Computed values

## CsLiHgF6 (P312), neutral Li interstitial, 27-atom cell
PBEsol results
remark: doubtful: the cells may differ in a second way, such as a distortion that only some of them made, so their differences needn't come from the stated change
density of states within about 0.4 eV of the Fermi level: 0.489 states/eV per atom